Calculated properties

When MnHg2Ga2 (Fmmm) (-2.4% biaxial strain in the (001) plane) is calculated with PBEsol (remark: not the ground state), the volume is 19.1 Å^3/atom.
When Y2CdSe4 (Fd-3m) (on the lattice of Y2ZnSe4) is calculated with HSE06@PBE, the theoretical minimum direct energy gap is 1.391 eV.
When Ba2S3 (I41md) (under uniaxial strain of +4.5% in the [001] direction, other dimensions fixed) is calculated with HSE06@PBE, the theoretical bandgap energy is 2.60 eV.
We ran PBE on Mo3Ni (R-3m) and found that its volume is 14.7 Å^3/atom.
When TiZrBa2O6 (P4/mmm) ((001)-plane biaxial strain: +1.2%) is calculated with PBEsol, the cell parameter a is 5.833 angstrom, the c is 4.083 angstrom, the ρ_calc is 6.092 g/cc, the mean NN distance is 2.192 angstrom, the smallest first-neighbour distance of zirconium is 2.042 angstrom and the longest center-to-vertex distance in the Zr coordination polyhedron is 2.126 angstrom.
We ran PBE on MoHf4N5 (R-3m) and found that its ρ_calc is 12.85 g/cc, its mean NN distance is 2.236 angstrom, its cell parameter a is 3.200 angstrom, its c is 38.47 angstrom and its avg. NN distance at the Hf site (6 neighbors) is 2.254 angstrom.
When Nb2AsP (Imm2) ((001)-plane biaxial strain: +0.8%) is calculated with PBEsol, the longest center-to-vertex distance in the As coordination polyhedron is 2.607 angstrom and the relative change in the (001) interplanar spacing is -0.762 %.
When a sheet of Fe2PCl (-1% uniaxial strain along a shortest lattice vector) is calculated with PBEsol, the theoretical bandgap energy is 0.00 eV.
We ran PBEsol on a nanosheet of AlI3 and found that its electron affinity χ is 3.49 eV.
We ran PBE on TaNbO5 (Cm) and found that its CBM effective mass is 0.61 m_e.
When IrNiGeSi (Pmn21) is calculated with revTPSS, the mean density of states in a window of roughly ±0.2 eV centred on E_F is 0.171 states/eV per atom.
We ran PBEsol on FeTiSr2O6 (P4/mmm) and found that its total magnetic moment per atom is 0.33 μB/atom.
When PbCd2Se3 (I-4m2) is calculated with PBE (remark: doubtful), the direction-averaged hole mass m_h (harmonic mean) is 1.062 m_e.
We ran RPBE on CoAl2 (P-3m1) and found that its mean density of states in a window of roughly ±0.2 eV centred on E_F is 0.414 states/eV per atom, its mean magnitude of the group velocity on the Fermi surface is 5.244 10⁵ m/s, its C11 is 281.7 GPa, its C12 is 111.9 GPa, its C13 is 40.59 GPa and its C33 is 251.8 GPa.
When Sn3N4 (I-43d) is calculated with LDA, the volume is 14.3 Å^3/atom.
We ran PBEsol on NaBeSb (P63/mmc) (-2.4% biaxial strain in the (0001) plane, other dimensions held) and found that its lowest ω_opt(Γ) (< 0 if imaginary) is 50.90 1/cm.
When MnS2 (R-3m) is calculated with PET-OMat-S (machine-learned potential) (remark: doubtful: it includes the strain energy of another functional's geometry), the relative energy (pyrite phase = 0) is -70.28 meV/atom.
When GeSi5N8 (Pm) (+1.5% (001) biaxial strain, out-of-plane dimension fixed) is calculated with PBE (remark: doubtful), the strain energy per atom is 7.876 meV/atom.
We ran PBE on ScGeSbTe4 (F222) and found that its cell parameter a is 8.520 angstrom, its lattice constant b is 8.526 angstrom, its c is 11.95 angstrom, its ρ_calc is 5.737 g/cc and its mean NN distance is 2.967 angstrom.
When Ga2Al4PNAs4 (C222) is calculated with GFN1-xTB (tight binding) (remark: without LO-TO splitting), the top zone-centre optical mode is 418 1/cm.
We ran LDA on Sn2S3Se (P3m1) and found that its theoretical bandgap energy is 0.46 eV.
When Mn3SSe2 (C2/m) is calculated with PBEsol, the cell parameter a is 6.355 angstrom, the lattice constant b is 11.10 angstrom, the c is 3.666 angstrom, the ρ_calc is 5.561 g/cc, the mean NN distance is 2.552 angstrom and the interaxial angle β in the conventional cell is 124.9 degrees.
We ran PET-OMAD-S (machine-learned potential) on ScAuSe2 (P3m1) ((11-20)-plane biaxial strain: -1.2%) (remark: without LO-TO splitting) and found that its top zone-centre optical mode is 282 1/cm.
When Si5Ge3Sn2 (R3m) ((0001)-plane biaxial strain: -1.5%) is calculated with r²SCAN+rVV10, the mean density of states in a window of roughly ±0.2 eV centred on E_F is 0.067 states/eV per atom.